crystal  system  method  remark  energy of the heaped or upright form less the flat-lying form [eV]
4-atom W cluster adsorbed on Si(111) whose top Si atoms each carry one CH<sub>3</sub>  unreacted with the surface  r2SCAN+rVV10  this method missed its lab check; rests on an intact structure that is metastable against reacting with the surface; the program warned about an electronic state  -0.34